Simulation summary

Compound  Case  Method  Remark  Kinetic energy carried by the projectile 1.3 fs into the trajectory [eV]  Kinetic energy carried by the projectile 24 fs into the trajectory [eV]  Kinetic energy carried by the projectile 44.4 fs into the trajectory [eV]  Kinetic energy carried by the projectile 65 fs into the trajectory [eV]  Kinetic energy carried by the projectile 86.9 fs into the trajectory [eV]  Kinetic energy carried by the projectile 103.1 fs into the trajectory [eV]
bare Pt(111)  one impact of a neutral 6.8 eV Xe atom, incident at 30° from the normal, on a line that passes 1.27 Å from Pt at the top and 1.59 Å from Pt at the top, slab at 0 K, depths below the host's highest atom, negative above it  r2SCAN molecular dynamics  one trajectory, not a mean  6.86  6.91  6.88  6.51  4.78  2.36